LDA predicts that a sheet of S3 Sn1 Te1 Zr1 (remark: doubtful: the cell and its end members may not have kept one structure) has an energy of mixing from ZrSnTe4 and ZrSnS4 as such sheets of -13.60 meV/atom.